First-principles data

Task: estimate the r2SCAN with HSE06 band edges + a polaron self-interaction correction result for K(B) in c-BN (remark: not converged with the cell's size; may be too deep; the host's gap may be too narrow).
Answer: (1-/2-) CTL above the VBM 3.65 eV and (1-/2-) CTL below the CBM 2.14 eV

Q: What does RPBE on rescaled rev-vdW-DF2 geometries give for outward fluorine transport at the WSi₂(112) surface (tetragonal phase, Si termination) (subsurface (up to 2.15 Å deep) → surface, most stable site of each, for the weakest-bound F at 4.8 atoms/nm² (4/cell), others still adsorbed) (remark: not checked against measurements; a host atom moved far off its site; the saddle leads to a state with another adatom moved)?
A: The overall ΔE‡ (no ZPE correction) is 0.94 eV.

Task: estimate the r2SCAN ΔSCF on r2SCAN+rVV10 geometries result for a surface N atom (bonded to 3 Ga, and to Al of the adsorbate; level with the adsorbate-free surface's top heavy atom) beside reacted AlMe2(OiPr) (split into C4H10AlO (on Ga and N) and CH3 (on Ga)) on clean GaN(10-10) (at a coverage of 1.01/nm²) (remark: its lab check passed, but had no case like this; other products may be lower).
Answer: BE(N 1s) relative to E_vac of the surface prior to adsorption (single-line experimental calibration) 401.52 eV, N 1s chemical shift referenced to the substrate's own N 1s line -0.27 eV, N 1s initial-state shift vs. the substrate line -0.50 eV and N 1s core-level shift from the substrate line (final-state part only) 0.23 eV

Task: estimate the PBEsol on HSE06 geometries result for the S(C)–Mg(Si) complex in 4H-SiC in P6₃mc (4H polytype, charge +1, spin 1/2, on the quasi-cubic site of C and the quasi-cubic site of Si, about C1 symmetry, nucleus: C with 3 Si at 1.85 to 1.87 Å and 1 Mg at 2.10 Å, with the most spin).
Answer: A_iso(¹³C) 23.3 MHz, ¹³C anisotropic hyperfine parameter b (A∥ = a + 2b) 29.4 MHz and integrated spin magnetization in the atom's Voronoi volume 0.309 electrons